Crystal, Theory, Remark, Induced surface stress [N/m]
3C-SiC(111) Si face with a mixed CN/Sb (2:1) termination, VASP (PBE), counted from the hydrogen-terminated face, -5.65
Si(111) surface with 2/3 ML Cl and 1/3 ML NC at a strain of −1%, DFT (PBEsol), counted from the hydrogen-terminated face, -0.257
F on strained Si(111) (ε = +1%), our DFT code (LDA), counted from the hydrogen-terminated face, -0.354
diamond (111) terminated with 2/3 F and 1/3 H, our DFT code (LDA), counted from the hydrogen-terminated face, -0.685